{"formula": "unpassivated Si(111)-2×2 surface with silicon adatoms", "case": "reaction P(SiH3)3(g) → P(SiH3)2* + SiH3* (dissociative adsorption; P(SiH3)2 goes to the Si adatom and SiH3 to the Si rest atom) at an adatom and the nearest rest atom (bare Si and bare Si), 1.54 nm² surface cell", "xc": "RPBE//r2SCAN+rVV10", "remark": "not checked against measurements", "ΔE_rxn from the separated reactants to the product [eV]": -1.45}
{"formula": "otherwise H-terminated Si0.25Ge0.75(001)-(2×1)", "case": "reaction Cl* + H* → HCl(g) (recombinative desorption) at neighbouring atoms of two dimers in one row (Si-Cl and Si-H), 2.51 nm² surface cell", "xc": "rev-vdW-DF2//r2SCAN+rVV10", "remark": "not checked against measurements; one random arrangement of the alloy", "overall reaction energy, products separated [eV]": 3.09, "ΔE_rxn (adsorbed products, before desorption) [eV]": 2.85, "E_des of the gaseous product [eV]": 0.24}
{"formula": "surface step Hf(N(CH3)2)4(NH2)* → Hf(N(CH3)2)4* + NH2*, HfN(100), Hf/N termination", "xc": "optB88-vdW//rev-vdW-DF2", "remark": "this method puts whole depositions too far uphill", "reaction energy for separately adsorbed reactants and products [eV]": 0.62}
{"formula": "Ge(100)-(2×1), with one F on each dimer atom", "case": "etch step (*Ge)GeF3 + HCl(g) → *GeH + GeClF3(g) (HCl breaking the last Ge-Ge back bond; once the site has reacted with 2 F2), 1.28 nm² cell", "xc": "rev-vdW-DF2//r2SCAN+rVV10", "remark": "not checked against measurements; may include the relief of strain in an etched pit; other bonds change too", "relative energy of the separated products (separated reactants = 0) [eV]": 1.06, "energy change on forming the adsorbed products from the separated reactants [eV]": 0.54}
{"formula": "decomposition of adsorbed Mo(NH3)P(PF3) to adsorbed MoP(PF3) and NH3 over the Mo/N-terminated (001) surface of β-Mo2N", "xc": "optB88-vdW//rev-vdW-DF2", "remark": "this method puts whole depositions too far uphill; the program warned about an electronic state", "reaction energy for separately adsorbed reactants and products [eV]": 0.01}
{"formula": "the reaction AlH(CH3)2* → Al(CH3)2* + H* on Al/Ir-terminated IrAl(110) precovered with 7.8 Cl per nm²", "case": "1.02 nm² cell", "xc": "rev-vdW-DF2", "remark": "this method puts whole depositions too far uphill; an adsorbed state may be short-lived; it may split as it lands", "reaction energy for separately adsorbed reactants and products [eV]": -0.58}
{"formula": "elementary step AlH(CH3)2* → AlH(CH3)* + CH3* on NiAl(110) (Al/Ni termination) precovered with 7.5 Cl per nm²", "case": "surface cell area 0.94 nm²", "xc": "r2SCAN+rVV10//rev-vdW-DF2", "remark": "this method puts whole depositions too far uphill; the layer rearranges into a higher form than its reference, and a lower one may exist", "reaction energy for separately adsorbed reactants and products [eV]": -0.44}
{"formula": "bond scission in adsorbed N2H4 to give 2 NH2* on Ir(100)", "xc": "optB88-vdW//rev-vdW-DF2", "remark": "not checked against measurements", "reaction energy for separately adsorbed reactants and products [eV]": -2.13}
{"formula": "AlN(10-10) surface without adsorbates", "case": "reaction ZnEt2 → ZnEt* + Et* (dissociative adsorption), 0.93 nm² surface cell", "xc": "rev-vdW-DF2//r2SCAN+rVV10", "remark": "not checked against measurements", "ΔE_rxn from the separated reactants to the product [eV]": -2.47}
{"formula": "the reaction HCOOH* → HCO* + OH* on Ru(10-15) precovered with 1.8 (EtCp) per nm²", "case": "1.69 nm² cell", "xc": "rev-vdW-DF2", "remark": "not checked against measurements; an adsorbed state may be short-lived", "reaction energy for separately adsorbed reactants and products [eV]": -0.75}
{"formula": "a-La2Hf2O7", "case": "reaction Hf-O + H2 → Hf-H + H-O of one molecule with one Hf-O bond, attack on Hf with 6 O ligands, at one bond of length 1.98 Å selected for a low TS, leaving O attached to 1 Hf and 2 La at 106° and 128° relative to the bond", "xc": "r2SCAN on r2SCAN+rVV10 geometries", "remark": "the same calculation in r2SCAN+rVV10 missed its lab check on reaction energies; a learned potential made the glass; other bonds change too; the search is unsure in glasses with a metal; the attacked bond doesn't fully break; the energy may include a settling of the glass", "ΔrE relative to the infinitely separated molecule and glass, negative if exoergic [eV]": 0.66}
{"formula": "the reaction SiCl2F2* → SiCl2F* + F* on Si-terminated ZrSi2(021) (axes c < a < b)", "xc": "r2SCAN+rVV10//rev-vdW-DF2", "remark": "not checked against measurements", "reaction energy for separately adsorbed reactants and products [eV]": -1.01}
{"formula": "otherwise clean Si0.5Ge0.5(001)-2×1, strained to the lattice of Si (−2.0%)", "case": "reaction PH* → P* + H* (decomposition of an adsorbed fragment; the group's H moves to a surface Si atom that is two bonds from its site) bridging the two atoms of one dimer (Si and Si), 2.36 nm² cell", "xc": "rev-vdW-DF2//r2SCAN+rVV10", "remark": "not checked against measurements; one random arrangement of the alloy", "reaction energy [eV]": 0.09}
{"formula": "CH3O* → HCHO* + H* on η2-CuAl(001) (Al/Cu-terminated, axis convention b < c < a)", "xc": "RPBE//rev-vdW-DF2", "remark": "not checked against measurements", "reaction energy for separately adsorbed reactants and products [eV]": 0.41}
{"formula": "hydroxylated wurtzite ZnO(0001), with 5.6 bridging OH per nm²", "case": "reaction O-SnI3* + H2O → O-SnI2(OH)* + HI (co-reactant's ligand exchange; following O-H* + SnI4 → O-SnI3* + HI; the grafted Sn is bonded to two O of the surface; one surface proton has also moved), 1.08 nm² cell", "xc": "r2SCAN+rVV10", "remark": "not checked against measurements; other bonds change too; the polar slab has an unscreened field", "reaction energy after desorption of the gaseous product, relative to the separated reactants [eV]": 1.31, "pre-desorption reaction energy, from separated reactants to adsorbed products [eV]": 0.84, "E_des of the gaseous product [eV]": 0.47}
{"formula": "SiH2CH2CHCH2* dissociation to CH2CHCH2* and SiH2* on the mixed Ni/Si termination of NiSi(010) (b < a < c setting)", "xc": "rev-vdW-DF2", "remark": "not checked against measurements", "reaction energy for separately adsorbed reactants and products [eV]": -0.01}
{"formula": "conversion of surface-bound Zn(C2H5)2 and WCl6 into surface-bound Zn(C2H5)2Cl and WCl5 on W(110)", "xc": "optB88-vdW//rev-vdW-DF2", "remark": "this method puts whole depositions too far uphill; a bond is so stretched that an adsorbate may be little more than its pieces", "reaction energy for separately adsorbed reactants and products [eV]": -2.18}
{"formula": "reaction Hacac* → acac* + H* on Al/Cu-terminated θ-CuAl2(101)", "case": "Hacac: acetylacetone (enol), acac: acetylacetonate", "xc": "rev-vdW-DF2", "remark": "not checked against measurements", "reaction energy for separately adsorbed reactants and products [eV]": -0.96}
{"formula": "reaction Zr(CH3O)(MeCp)2(CH3)* → Zr(MeCp)2(CH3)* + CH3O* on Al-terminated D023-ZrAl3(110)", "xc": "optB88-vdW//rev-vdW-DF2", "remark": "this method puts whole depositions too far uphill", "reaction energy for separately adsorbed reactants and products [eV]": -0.52}
{"formula": "surface reaction CH3CH2OH(ads) → CH3CHOH(ads) + H(ads) on Cp-covered Rh(111) (1.9 Cp nm⁻²)", "case": "surface cell area 1.57 nm²", "xc": "optB88-vdW//rev-vdW-DF2", "remark": "not checked against measurements", "reaction energy for separately adsorbed reactants and products [eV]": -0.03}
{"formula": "GaN(10-10) surface with one NH2 on every surface Ga atom and one H on every surface N atom", "case": "etch step *Ga + *NH2 + HCl(g) → *Ga-Cl + NH3(g) (HCl turning NH2 into NH3), 0.99 nm² surface cell", "xc": "rev-vdW-DF2//r2SCAN+rVV10", "remark": "not checked against measurements", "relative energy of the separated products (separated reactants = 0) [eV]": -0.93, "reaction energy from separated reactants to separated products at the most favorable site found [eV]": -1.09}
{"formula": "reaction AlH(CH3)2* → AlH(CH3)* + CH3* on Al-terminated γ-TiAl(110) precovered with 17.5 Al per nm²", "case": "surface cell area 1.37 nm²", "xc": "RPBE//rev-vdW-DF2", "remark": "this method puts whole depositions too far uphill; an adsorbed state may be short-lived", "reaction energy for separately adsorbed reactants and products [eV]": 0.05}
{"formula": "the reaction Pt(CO)2* → Pt(CO)* + CO* on Pt(111)", "xc": "r2SCAN+rVV10//rev-vdW-DF2", "remark": "this method puts whole depositions too far uphill", "reaction energy for separately adsorbed reactants and products [eV]": -0.23}
{"formula": "CH3CH2CH3* → CH3CH2CH2* + H* on the Si-terminated Mo5Si3(110) surface", "xc": "RPBE//rev-vdW-DF2", "remark": "not checked against measurements", "reaction energy for separately adsorbed reactants and products [eV]": 0.13}
{"formula": "the reaction Co(iPr-dad)* → Co(CH3CH(CH3)NCHCNCH(CH3)CH3)* + H* on Co/Si-terminated CoSi2(110)", "case": "iPr-dad: 1,4-diisopropyl-1,4-diazabutadiene", "xc": "RPBE//rev-vdW-DF2", "remark": "this method puts whole depositions too far uphill", "reaction energy for separately adsorbed reactants and products [eV]": 0.06}
{"formula": "silicon-rich amorphous SiN:H containing 13 at.% hydrogen (modeled as Si52N56H16)", "case": "reaction Si-H + HCl → Si-Cl + H2 of one molecule with one Si-H bond, at one 1.5 Å bond picked for a low transition state and for a low product, with the attacked Si bonded to 1 H, 2 N and 1 Si, and the leaving H to 1 Si", "xc": "r2SCAN+rVV10", "remark": "this method missed its lab check on reaction energies; the glass is a bond-switching model", "reaction energy (relative to the gas-phase molecule and pristine glass, by-product in the gas phase, negative if exothermic) [eV]": -1.29}
{"formula": "AlF2I* → AlF2* + I* on the Al-terminated Ni2Al3(10-11) surface", "xc": "r2SCAN+rVV10//rev-vdW-DF2", "remark": "this method puts whole depositions too far uphill", "reaction energy for separately adsorbed reactants and products [eV]": 0.08}
{"formula": "conversion of adsorbed CH3NC(CH3)NC and adsorbed oxygen into adsorbed CH2NC(CH3)NC and adsorbed OH on Co(0001)", "xc": "optB88-vdW//rev-vdW-DF2", "remark": "not checked against measurements", "reaction energy for separately adsorbed reactants and products [eV]": 0.46}
{"formula": "step in which adsorbed TiCl4 and adsorbed SiH3 react to give adsorbed TiCl3 and adsorbed SiH3Cl on Si/Ti-terminated Ti5Si3(0001)", "xc": "RPBE//rev-vdW-DF2", "remark": "this method puts whole depositions too far uphill; the program warned about an electronic state", "reaction energy for separately adsorbed reactants and products [eV]": -0.64}
{"formula": "RuAl(110) with 4.0 F per nm² on its terrace", "case": "etch step *RuF + *F → RuF2(g) (the Ru is an adatom, and takes F from the terrace), 1.00 nm² surface cell", "xc": "rev-vdW-DF2//r2SCAN+rVV10", "remark": "not checked against measurements; its electronic state is in doubt; r2SCAN+rVV10's magnetism here may be an artefact", "surface reaction energy before product desorption [eV]": 1.12, "reaction energy to the adsorbed product in its lowest form found [eV]": 0.28}
{"formula": "elementary reaction Si2H6* → SiH3SiH2* + H* on Si-terminated WSi2(112) (tetragonal phase) at a preadsorbed Si coverage of 9.6 nm⁻²", "case": "surface cell area 1.24 nm²", "xc": "RPBE//rev-vdW-DF2", "remark": "not checked against measurements; the surface itself rearranges", "reaction energy for separately adsorbed reactants and products [eV]": -0.90}
{"formula": "the reaction SiH2Cl2* → SiHCl2* + H* on Si-terminated PtSi(011) (axes b < a < c) precovered with 5.1 F per nm²", "case": "1.58 nm² cell", "xc": "rev-vdW-DF2", "remark": "not checked against measurements", "reaction energy for separately adsorbed reactants and products [eV]": -0.03}